DFT results

single Bi adatom on monolayer WS2 by PBEsol (remark: the same calculation in r2SCAN+rVV10 missed its lab check on metal adatoms; a closer site of lower spin may have been missed) => E_ad, free-atom reference (negative for exothermic adsorption) -0.229 eV
a single Pb adatom on bare TiN(111), ending in Ti by rev-vdW-DF2 (remark: the same calculation in r2SCAN+rVV10 missed its lab check on metal adatoms) => E_ad, free-atom reference (negative for exothermic adsorption) -4.182 eV
single Pt adatom on Ti(0001) with both in-plane lattice constants reduced by 3% by RPBE (remark: the same calculation in r2SCAN+rVV10 missed its lab check on metal adatoms; probably depends on the cell's size; the clean slab's structure differs between functionals) => E_ad, free-atom reference (negative for exothermic adsorption) -6.577 eV
a single Ti adatom on Ir(111) under 1.5% of biaxial tension by PBEsol (remark: the same calculation in r2SCAN+rVV10 missed its lab check on metal adatoms) => E_ad, free-atom reference (negative for exothermic adsorption) -7.335 eV
single Pt adatom on Al(111) with both in-plane lattice constants reduced by 3% by r2SCAN+rVV10 (remark: this method missed its lab check on metal adatoms) => E_ad, free-atom reference (negative for exothermic adsorption) -6.192 eV
Ti₁ on 3% biaxially strained (tensile) monolayer WSe2 by PBEsol (remark: the same calculation in r2SCAN+rVV10 missed its lab check on metal adatoms; a closer site of lower spin may have been missed) => E_ad, free-atom reference (negative for exothermic adsorption) -2.243 eV
a single N adatom on bare MgO(100) by PBEsol (remark: not checked against measurements) => E_ad, free-atom reference (negative for exothermic adsorption) -1.491 eV
a single Hf adatom on Pt(111) by r2SCAN+rVV10 (remark: this method missed its lab check on metal adatoms; the program warned about an electronic state) => E_ad, free-atom reference (negative for exothermic adsorption) -8.505 eV
single Sb adatom on bare CoSi2(111), ending in a Si-Co-Si trilayer by RPBE (remark: not checked against measurements) => E_ad, free-atom reference (negative for exothermic adsorption) -3.284 eV
isolated B atom on bare Ge(100) with tilted surface dimers in p(2×2) order by PBEsol (remark: not checked against measurements; the adatom is metastable, as it's lower once it enters or rearranges the surface) => E_ad, free-atom reference (negative for exothermic adsorption) -4.206 eV
single Na adatom on clean TaC(100) by RPBE (remark: the same calculation in r2SCAN+rVV10 missed its lab check on metal adatoms; the program warned about an electronic state) => E_ad, free-atom reference (negative for exothermic adsorption) -0.924 eV
single Ag adatom on Cu(110) with both in-plane lattice constants reduced by 3% by PBEsol (remark: the same calculation in r2SCAN+rVV10 missed its lab check on metal adatoms) => E_ad, free-atom reference (negative for exothermic adsorption) -2.982 eV
a single Au adatom on bare monoclinic HfO2(-111) by HSE06+D3(BJ)//r2SCAN+rVV10 (remark: the same calculation in r2SCAN+rVV10 missed its lab check on metal adatoms) => E_ad, free-atom reference (negative for exothermic adsorption) -1.176 eV
single Si adatom on the Mo(100) surface by RPBE (remark: not checked against measurements) => E_ad, free-atom reference (negative for exothermic adsorption) -6.250 eV
lone S adatom on the bare (001) facet of tetragonal W2N (isotypic with β-Mo2N) by rev-vdW-DF2 (remark: not checked against measurements; the surface is metastable, as it has a lower form) => E_ad, free-atom reference (negative for exothermic adsorption) -6.054 eV
a single Na adatom on bare GaN(10-10) by rev-vdW-DF2 (remark: the same calculation in r2SCAN+rVV10 missed its lab check on metal adatoms) => E_ad, free-atom reference (negative for exothermic adsorption) -1.649 eV